Calculated properties

The (110) surface of CsCl-type CaPd (Pm-3m) (9.8 Å film) was studied in HSE06, where its electronic DOS in a window of about ±0.2 eV centered on the Fermi energy equals 0.360 states/eV per atom.
Within vdW-DF-C09, the Ti4IrAu(110) surface (P4/mmm) (film 8.6 angstroms in thickness) is found to have an electronic DOS in a window of about ±0.2 eV centered on the Fermi energy of 1.196 states/eV per atom.
the Fe2PtNi(100) surface (I-4m2) (film 7.3 angstroms in thickness) was studied in HSEsol, where its electronic DOS in a window of about ±0.2 eV centered on the Fermi energy equals 0.265 states/eV per atom, its spin polarization ratio near the Fermi energy equals -13.84 % and its largest single-site spin moment (m_max) equals 3.391 μB.
Sr2AgAl (P21/m) was studied in LDA, where its electronic DOS in a window of about ±0.2 eV centered on the Fermi energy equals 0.762 states/eV per atom.
Within r²SCAN+SOC, the IrCuZnGa(100) surface (I-4m2) (film 7.6 angstroms in thickness) is found to have an electronic DOS in a window of about ±0.2 eV centered on the Fermi energy of 0.372 states/eV per atom.
Within BEEF-vdW, a (001) film of LaZn2In (about 8 Å thick (on the ordered crystal's own axes), with Sn for the outermost In) is found to have an electronic DOS in a window of about ±0.2 eV centered on the Fermi energy of 0.352 states/eV per atom.
the TaRuSi(010) surface (Pnma) (film 3.8 angstroms in thickness) was studied in PBEsol, where its electronic DOS in a window of about ±0.2 eV centered on the Fermi energy equals 0.804 states/eV per atom.
Within PBEsol, a (110) film of Ru4CuAl5 (about 9 Å thick ({310} on the underlying cubic axes), with Ni for the outermost Ru) is found to have an electronic DOS in a window of about ±0.2 eV centered on the Fermi energy of 0.511 states/eV per atom.
Within r2SCAN, the (100) surface of Ti2NbVO8 (Imm2) (9.8 Å film) is found to have an electronic DOS in a window of about ±0.2 eV centered on the Fermi energy of 0.180 states/eV per atom, a spin polarization ratio near the Fermi energy of 95.19 % and a largest single-site spin moment (m_max) of 1.937 μB.
the MoGeSi(100) surface (P4/nmm) (film 8.5 angstroms in thickness) was studied in PBEsol, where its electronic DOS in a window of about ±0.2 eV centered on the Fermi energy equals 0.511 states/eV per atom.
TaPtSe2Te2 (Pm) was studied in optB88-vdW (remark: doubtful: the average over energy may be far from the value at the Fermi level itself, and can even change the other way), where its electronic DOS in a window of about ±0.2 eV centered on the Fermi energy equals 0.554 states/eV per atom.
Within WC, the Ba3Ca(11-20) surface (P-6m2) (film 4.2 angstroms in thickness) (remark: doubtful: a label or description may not fit the structure that was computed) is found to have an electronic DOS in a window of about ±0.2 eV centered on the Fermi energy of 2.041 states/eV per atom.
Within HISS+SOC, Hf2PtGa2 (C2/m) is found to have an electronic DOS in a window of about ±0.2 eV centered on the Fermi energy of 0.525 states/eV per atom.
Within PBEsol, the RuCoNi(100) surface (C2/m) (film 15.7 angstroms in thickness) is found to have an electronic DOS in a window of about ±0.2 eV centered on the Fermi energy of 1.392 states/eV per atom, a spin polarization ratio near the Fermi energy of -5.40 % and a largest single-site spin moment (m_max) of 1.179 μB.
Within r²SCAN+D3(BJ)-ATM+SOC, the Ba2SrCa(110) surface (P4mm) (film 16.9 angstroms in thickness) is found to have an electronic DOS in a window of about ±0.2 eV centered on the Fermi energy of 1.438 states/eV per atom.
Within PBEsol, a (11-20) film of W2Al (about 13 Å thick ({110} on the underlying cubic axes), with Cu for the outermost Al) is found to have an electronic DOS in a window of about ±0.2 eV centered on the Fermi energy of 0.719 states/eV per atom.
Within PBEsol, the Zr2Ta2MoC5(010) surface (Imm2) (film 4.5 angstroms in thickness) (remark: doubtful) is found to have an electronic DOS in a window of about ±0.2 eV centered on the Fermi energy of 0.362 states/eV per atom.
Y5Cu4Al (P4/mmm) was studied in r2SCAN, where its electronic DOS in a window of about ±0.2 eV centered on the Fermi energy equals 0.568 states/eV per atom.
the Hf4ZrC5(100) surface (I4/m) (film 14.6 angstroms in thickness) was studied in r2SCAN, where its electronic DOS in a window of about ±0.2 eV centered on the Fermi energy equals 0.100 states/eV per atom.
A (001) thin film of Zr3Sn (thickness ≈ 10 Å) was studied in LDA (VWN), where its electronic DOS in a window of about ±0.2 eV centered on the Fermi energy equals 1.268 states/eV per atom.
the Ru3PtAl4(11-20) surface (R-3m) (film 10.5 angstroms in thickness) was studied in r2SCAN, where its electronic DOS in a window of about ±0.2 eV centered on the Fermi energy equals 0.429 states/eV per atom.
the ZrNbW2N4(11-20) surface (P-6m2) (film 5.9 angstroms in thickness) was studied in r²SCAN+SOC, where its electronic DOS in a window of about ±0.2 eV centered on the Fermi energy equals 0.551 states/eV per atom.
the ZrIr6Al5(010) surface (Cmmm) (film 12.5 angstroms in thickness) was studied in PBEsol, where its electronic DOS in a window of about ±0.2 eV centered on the Fermi energy equals 0.555 states/eV per atom.
Within MS1, an atomically thin sheet of Sn2Te3 (R-3m) (3-layer slab) (remark: doubtful) is found to have an electronic DOS in a window of about ±0.2 eV centered on the Fermi energy of 0.496 states/eV per atom.
Within mBEEF, the Sc3As2S(001) surface (Immm) (film 11.3 angstroms in thickness) is found to have an electronic DOS in a window of about ±0.2 eV centered on the Fermi energy of 0.454 states/eV per atom.
the NbMo8(110) surface (I4/mmm) (film 6.7 angstroms in thickness) was studied in r²SCAN+D3(BJ), where its electronic DOS in a window of about ±0.2 eV centered on the Fermi energy equals 0.956 states/eV per atom.
the AlB2-type hafnium diboride(11-20) surface (film 10.9 angstroms in thickness) was studied in r²SCAN+rVV10, where its electronic DOS in a window of about ±0.2 eV centered on the Fermi energy equals 0.392 states/eV per atom.
A (100) thin film of Pt2Ag5 (~9 Å thick ({310} of the parent cubic lattice), outermost Ag replaced by Li) was studied in r2SCAN (remark: doubtful), where its electronic DOS in a window of about ±0.2 eV centered on the Fermi energy equals 0.288 states/eV per atom.
Within AM05, the Sn3P4(11-20) surface (R-3m) (film 6.1 angstroms in thickness) is found to have an electronic DOS in a window of about ±0.2 eV centered on the Fermi energy of 0.425 states/eV per atom.
the ScPdIn2(110) surface (C2/m) (film 9.0 angstroms in thickness) was studied in r²SCAN+D3(BJ), where its electronic DOS in a window of about ±0.2 eV centered on the Fermi energy equals 0.576 states/eV per atom.
the LaRhNiSnSb(100) surface (P4/nmm) (film 6.6 angstroms in thickness) was studied in HSE12s+SOC (remark: doubtful), where its electronic DOS in a window of about ±0.2 eV centered on the Fermi energy equals 0.490 states/eV per atom.
The (100) surface of Pd5Se (C2/m) (15.4 Å film) was studied in LDA, where its electronic DOS in a window of about ±0.2 eV centered on the Fermi energy equals 0.987 states/eV per atom.